{"compound": "bare bixbyite In2O3(111)", "system": "O atom (bonded to H and C, and to In of the surface; donating an H bond to O) of intact adsorbed EtOH, coverage 0.56 per nm²", "method": "r2SCAN+rVV10", "bond length O-H [Å]": 1.00, "bond length O-C [Å]": 1.44, "bond length O-In (to the surface) [Å]": 2.36, "hydrogen-bond length from H to its acceptor (donated to O) [Å]": 1.73, "height above the adsorbate-free surface's top heavy atom [Å]": 1.0}
{"compound": "SiO₂ model cluster Si(OSiH₃)₃-OH at the first transition state of its silicon–oxygen bond cleavage by NH₃ in aqueous medium", "system": "3 further explicit waters, etchant at 1 mol/L, associative path; at this point: Si-N forms", "method": "B3LYP-D4/C-PCM", "magnitude of the imaginary frequency [cm-1]": 144}
{"compound": "the reaction AlCl3* → AlCl2* + Cl* on Al/Ni-terminated NiAl(110) precovered with 1.2 iPr-dad per nm²", "system": "1.64 nm² cell, iPr-dad: 1,4-diisopropyl-1,4-diazabutadiene", "method": "RPBE//rev-vdW-DF2", "activation barrier from the adsorbed reactant [eV]": 0.31, "energy of the transition state relative to the gas-phase reactant [eV]": -0.30}
{"compound": "amorphous In₂O₃ with an amorphous HfO₂ overlayer", "system": "Hf atom (bonded to 6 O at 2.02 to 2.26 Å; 3.1 Å from the defect's centre; 3.6 Å into the amorphous HfO2 from the interface) at an O vacancy with added S (charge +6; 2.2 Å into the amorphous HfO2 from the interface) in a stack", "method": "HSE", "remark": "one small model of the interface; includes a wider rearrangement of the stack", "intrinsic-atomic-orbital (IAO) charge of Hf (ground state) [e]": 1.52}
{"compound": "hydroxyl-terminated α-Al₂O₃(0001) (15.3 μ-OH/nm²)", "system": "band of the bend of OH bonded to two Al (the highest in wavenumber of 3 such; 6 modes per cell) at the reacting site before the step O-H* + HfBr4 → O-HfBr3* + HBr, simulation cell of 1.4 nm²", "method": "GGA-PBEsol", "remark": "not checked against measurements", "infrared intensity (per cell, field normal to the surface) [km/mol]": 51}
{"compound": "sphalerite-structure Al₀.₆₇Sc₀.₃₃N:(Zn,Si) with 2.08 at.% Zn and 2.08 at.% Si relative to all cations", "system": "σ = 0, single SQS configuration, Al₃₀Sc₁₆SiZnN₄₈", "method": "r2SCAN+rVV10", "remark": "not checked against measurements", "energy relative to the wurtzite phase [meV per formula unit]": 100.2}
{"compound": "bare rutile SnO2(110)", "system": "ordered monolayer of the alcohol C10H5F17O (R-OH → RO* + H*, R = 1H,1H,2H,2H-perfluorodecyl, H* on a surface anion), 2.33 molecules per nm², 1 per cell", "method": "r2SCAN+rVV10 on rev-vdW-DF2 geometries", "remark": "this kind of calculation missed its lab check; sensitive to the slab's thickness; such changes were mostly too negative", "change in work function on coating (the step in the vacuum level, with no band bending) [eV]": -0.30}
{"compound": "amorphous Ga-Zn-O with Ga:Zn = 1:1", "system": "O atom (bonded to 4 Zn; 3.75 Å from the defect) at an O vacancy (charge +2; the missing O was bonded to 1 Ga and 3 Zn; nearest metals Ga at 2.1 Å, Zn at 2.2 Å, Zn at 2.3 Å, Zn at 2.4 Å and Zn at 3.7 Å)", "method": "r²SCAN", "remark": "not checked against measurements; a learned potential made the glass; without the cell's charged background, about 0.2 eV higher per unit of positive charge; with the core hole its sign may differ", "initial-state O 1s binding-energy shift (relative to its element's mean in the defect-free film) [eV]": 0.81, "initial-state O 1s binding-energy shift (relative to the same atom without the defect) [eV]": 0.37}
{"compound": "2H-aluminum nitride", "system": "Sr_Al, charge 0, spin 1/2, about Cs symmetry, nucleus: Al with 4 N at 1.87 to 1.90 Å, 3.2 Å from the atom with the most spin, mean of 2 alike", "method": "HSE", "quadrupole coupling eQVzz/h of ²⁷Al [MHz]": 2.49, "field-gradient asymmetry η": 0.86, "net spin on the atom (in its Voronoi cell) [electrons]": -0.001}
{"compound": "Co6 adsorbed on NH₂-terminated α-cristobalite SiO₂(101) with 4.9 groups per nm²", "system": "without surface reaction", "method": "r2SCAN+rVV10", "remark": "this method missed its lab check; may include a change of the surface itself; the surface is metastable, as it has a lower form; the flat form isn't level", "energy of the heaped or upright form less the flat-lying form [eV]": -1.73}
{"compound": "reaction Rh(Me-amd)(CO)2* → Rh(Me-amd)(CO)* + CO* on Rh(111) precovered with 11.4 Al per nm²", "system": "1.57 nm² cell, Me-amd: N,N'-dimethylacetamidinate", "method": "optB88-vdW//rev-vdW-DF2", "remark": "the same calculation in rev-vdW-DF2 missed its lab check on clean surfaces' barriers; the layer has a lower arrangement that the search missed; the barrier may be far too high, as the path may not begin at the reactant's lowest pose; the surface itself rearranges; the search may have missed a lower arrangement of the layer; only an estimate, as no saddle converged", "energy of the transition state relative to the gas-phase reactant [eV]": -3.22}
{"compound": "La substituting for W in amorphous W₃₆Si₁₄N₅₀", "system": "site-averaged", "method": "RPBE on r2SCAN geometries", "remark": "not checked against measurements; a learned potential made the glass; only 1 site gave a value; sites were chosen for an easy hop of the host's atom", "binding energy to a neighbouring W vacancy (positive if they attract) [eV]": 1.27, "barrier to hop into a neighbouring W vacancy [eV]": 0.74}
{"compound": "the gas-phase abstraction SnCl2 + SiCl3 → SnCl + SiCl4", "method": "transition-state theory with Eckart tunneling on PBE0-D3(BJ)//ωB97X-D3(BJ)", "remark": "overstated, as the saddle lies below the reactants", "log10 of the rate constant in cm³ molecule⁻¹ s⁻¹ (100 °C, high-pressure limit)": -10.6, "log10 of the rate constant in cm³ molecule⁻¹ s⁻¹ (200 °C, high-pressure limit)": -11.5, "log10 of the rate constant in cm³ molecule⁻¹ s⁻¹ (300 °C, high-pressure limit)": -12.2, "log10 of the rate constant in cm³ molecule⁻¹ s⁻¹ (400 °C, high-pressure limit)": -12.6}
{"compound": "single Cr atom adsorbed on Ta(110)", "method": "transition-state theory on RPBE with r2SCAN+rVV10's prefactor", "remark": "the same calculation in r2SCAN+rVV10 missed its lab check on barriers", "rate per path of hopping in the easiest direction (25 °C) [s⁻¹]": 2.4e+07, "rate per path of hopping in the easiest direction (100 °C) [s⁻¹]": 2.3e+08, "rate per path of hopping in the easiest direction (250 °C) [s⁻¹]": 3e+09, "rate per path of hopping in the easiest direction (400 °C) [s⁻¹]": 1.3e+10}
{"compound": "α-PdCl2(110)", "system": "reaction Pd* + 2 Cl* + H2O(g) → Pd vacancy + PdCl(OH)(g) + HCl(g) at a top Pd atom (originally bonded to 4 Cl), 1.55 nm² cell", "method": "RPBE//r2SCAN+rVV10", "remark": "r2SCAN+rVV10 missed its lab check on which materials etch; another spin state is close in energy", "overall reaction energy per atom removed [eV]": 3.11}
{"compound": "antipolar orthorhombic (Pbca) HfO2 with Tb on 6.25% of the cation sites and compensating vacancies on 1.56% of the O sites", "system": "stress-free, one quasi-random Hf30Tb2O63 cell", "method": "r²SCAN", "remark": "not checked against measurements", "shortest edge of the pseudocubic cell [Å]": 5.042, "middle edge of the pseudocubic cell [Å]": 5.088, "longest edge of the pseudocubic cell [Å]": 5.248}
{"compound": "silicon", "space_group": "#227", "system": "vanadium at a substitutional silicon site at the extrinsic stacking fault on the (111) plane, in the q = +1 charge state", "method": "r²SCAN", "remark": "an electronic state is unsure; the charge may not stay on the guest; the cell has no gap, so the charge may not stay on the guest", "Bader charge of V (on the site nearest the fault plane) [e]": 0.94, "distance from V to its nearest atom (on the site nearest the fault plane) [Å]": 2.439, "Bader charge of V (far from the fault) [e]": 0.92, "distance from V to its nearest atom (far from the fault) [Å]": 2.438}
{"compound": "reaction Mo(C6H6)2* + O* → Mo(C6H6)* + cyclo[CH(O)CHCHCHCHCH]* on Mo(110) precovered with 4.6 O per nm²", "system": "A = 1.75 nm²", "method": "RPBE//rev-vdW-DF2", "remark": "the path may rise further; only an estimate, as no saddle converged", "activation barrier from the separately adsorbed reactants [eV]": 1.36}
{"compound": "C-type scandium oxide", "system": "interstitial nitrogen diffusion, path: the lowest for long-range travel, charge +3", "method": "HSE", "remark": "not checked against measurements", "migration barrier [eV]": 0.60}
{"compound": "SiH2(NHtBu)2 adsorbed on a free monolayer of WSe2", "system": "molecular adsorption, coverage 0.66 nm⁻²", "method": "r2SCAN+rVV10", "net Bader charge on the adsorbate [e]": -0.01, "vacuum level shift on adsorption [eV]": -0.15}
{"compound": "intermediate in the homogeneous gas-phase conversion of Nb(OH)₃Cl₂ and H₂O into Nb(OH)₄Cl and HCl via protolysis", "system": "singlet electronic state, H still bonded to O and Nb newly bonded to O, no other reacting bonds present", "method": "ωB97X-D3(BJ)", "Nb-Cl distance (bond that the reaction breaks) [Å]": 3.54, "Nb-Cl Mayer bond order (bond that the reaction breaks)": 0.17, "H-O distance (bond that the reaction breaks) [Å]": 1.02, "H-O Mayer bond order (bond that the reaction breaks)": 0.79, "Nb-O distance (bond that the reaction forms) [Å]": 2.21, "Nb-O Mayer bond order (bond that the reaction forms)": 0.45}
{"compound": "N on Si's site with added H near the interface of Si3N4 on Si(001)", "system": "4.3 Å into the Si from interface 1", "method": "TASK", "remark": "one site in one model; shallow levels aren't counted; the passivant doesn't stay bonded at the defect", "stable charge across the gap of Si [e]": 0.00}
{"compound": "4H-silicon carbide", "system": "Be_Si-Al_Si, 4H polytype, charge -1, spin 1, on the hexagonal site of Si and the hexagonal site of Si, about C1 symmetry, nucleus: Be with 3 C at 1.78 to 1.90 Å, part of the defect, 2.19 Å from the atom with the most spin", "method": "r2SCAN on HSE06 geometries", "remark": "the ground state is unsure; the sign means little, as η is near 1", "quadrupole coupling eQVzz/h of ⁹Be [MHz]": -1.19}
{"compound": "amorphous In-Zn-O with In:Zn = 1:3", "system": "Zn atom (bonded to 4 O at 1.95 to 2.01 Å) (the lower in coupling of 2 such), pristine structure from quench run 5", "method": "HSE06 on r2SCAN geometries", "remark": "such values missed their lab check; a learned potential made the glass", "quadrupole coupling C_Q of ⁶⁷Zn [MHz]": 13.0}